{"formula": "Co2RhMo", "sg": "#156", "case": "(11-20) facet, t_film = 5.3 Å", "xc": "r2SCAN+rVV10", "work function [eV]": 4.50}
{"formula": "YSiO", "sg": "R-3m", "case": "(11-20) surface, 9.4 Å film", "xc": "HISS", "work function [eV]": 3.56}
{"formula": "IrSr2", "case": "film, in (110) orientation,, approximately 8 Å thick, with Rh on the outermost Ir sites", "xc": "PBEsol+SOC", "work function [eV]": 2.86}
{"formula": "Ti2AgCu3", "sg": "P3m1", "case": "(11-20) surface, 5.4 Å film", "xc": "r²SCAN", "work function [eV]": 3.61}
{"formula": "GaCo2Y2", "sg": "#65", "case": "(100) facet, t_film = 3.7 Å", "xc": "PBEsol", "work function [eV]": 3.22}
{"formula": "Sc7Rh2Se2", "sg": "Imm2", "case": "(010) surface, 7.0 Å film", "xc": "HSE06", "work function [eV]": 3.63}
{"formula": "Cu8Sb", "sg": "#139", "case": "(110) facet, t_film = 11.0 Å", "xc": "r2SCAN+SOC", "work function [eV]": 4.56}
{"formula": "PdFeNb2", "sg": "#123", "case": "(110) facet, t_film = 7.9 Å", "xc": "HISS", "work function [eV]": 4.04}
{"formula": "Sc5Sb4Se", "sg": "Immm", "case": "(010) surface, 8.6 Å film", "xc": "PBEsol", "work function [eV]": 3.86}
{"formula": "NiTaP", "sg": "#62", "case": "(100) facet, t_film = 12.1 Å", "xc": "PBEsol", "work function [eV]": 4.98}
{"formula": "Ga4V2Ca", "sg": "#139", "case": "(101) facet, t_film = 12.1 Å", "xc": "rMS-RPBEl", "work function [eV]": 4.49}
{"formula": "Zr2TaSnSe8", "sg": "Pm", "case": "sheet, 2 layers", "xc": "r2SCAN+D3(BJ)-ATM", "work function [eV]": 5.45}
{"formula": "InAgAu", "sg": "#129", "case": "(100) facet, t_film = 8.9 Å", "xc": "PBEsol", "work function [eV]": 4.34}
{"formula": "Ni4InSn6", "sg": "I-42m", "case": "(001) surface, 14.1 Å film", "xc": "HSE06", "work function [eV]": 4.58}
{"formula": "Cu2HfSc3", "sg": "#99", "case": "(110) facet, t_film = 6.7 Å", "xc": "PBEsol", "work function [eV]": 3.35}
{"formula": "In4AgLa5", "sg": "#123", "case": "(101) facet, t_film = 10.9 Å", "xc": "r2SCAN+SOC", "work function [eV]": 3.60}
{"formula": "In2Pd3Sb", "sg": "#63", "case": "(110) facet, t_film = 12.2 Å", "xc": "SOGGA", "work function [eV]": 4.40}
{"formula": "Al3Ca2", "sg": "#43", "case": "(100) facet, t_film = 7.6 Å", "xc": "r2SCAN+D4", "work function [eV]": 3.04}
{"formula": "AlNbTiN", "sg": "#187", "case": "(11-20) facet, t_film = 4.5 Å", "xc": "r2SCAN+SOC", "work function [eV]": 3.64}
{"formula": "NiIrMo2Ge2", "sg": "#115", "case": "(001) facet, t_film = 12.6 Å", "xc": "HSE06", "work function [eV]": 4.15}
{"formula": "MoTa2O6", "sg": "#136", "case": "(001) facet, t_film = 12.8 Å", "xc": "r2SCAN+rVV10", "work function [eV]": 3.79}
{"formula": "AuLaAs", "sg": "#156", "case": "(11-20) facet, t_film = 6.6 Å", "xc": "HSE06", "work function [eV]": 3.51}
{"formula": "PdRh5Mn6", "sg": "#65", "case": "(010) facet, t_film = 12.7 Å", "xc": "HSE06", "work function [eV]": 4.38}
{"formula": "FeMoTi2", "sg": "#123", "case": "(110) facet, t_film = 4.3 Å", "xc": "optPBE-vdW", "work function [eV]": 4.23}
{"formula": "Co2Pt2NiAl", "sg": "C2/m", "case": "(010) surface, 3.7 Å film", "xc": "PBEsol", "work function [eV]": 5.03}
{"formula": "In3Y2La", "sg": "#123", "case": "(110) facet, t_film = 8.0 Å", "xc": "r²SCAN", "remark": "doubtful: the cells may differ in a second way, such as a distortion that only some of them made, so their differences needn't come from the stated change", "work function [eV]": 3.55}
{"formula": "Fe5Ni6Cu", "sg": "Cmmm", "case": "(010) surface, 15.8 Å film", "xc": "PBEsol", "work function [eV]": 4.79}
{"formula": "SnTe3", "sg": "P4/nmm", "case": "(100) surface, 4.4 Å film", "xc": "r2SCAN+SOC", "remark": "doubtful", "work function [eV]": 4.04}
{"formula": "GaRu3Ti2", "sg": "#164", "case": "(10-10) facet, t_film = 7.4 Å", "xc": "r2SCAN+SOC", "work function [eV]": 4.09}
{"formula": "PdScY", "sg": "#62", "case": "(001) facet, t_film = 16.6 Å", "xc": "WC", "work function [eV]": 2.09}
{"formula": "AlCu2Ni", "sg": "#160", "case": "(11-20) facet, t_film = 7.9 Å", "xc": "HISS", "work function [eV]": 4.13}
{"formula": "Cr2Pt6B", "case": "(111) film, about 14 Å thick (on the ordered crystal's own axes), with W for the outermost Cr", "xc": "HSE06", "work function [eV]": 5.48}